bare monoclinic HfO2(001), intact adsorbed SiMe3Cl, coverage 0.95 per nm²
functional: r2SCAN on r2SCAN+rVV10 geometries
remark: the surface is metastable, as it has a lower form; at best metastable, as a reacted form is lower; a bond of the surface opens
vacuum level (VL) shift due to the adsorbate, referenced to the adsorbate-free surface: -1.23 eV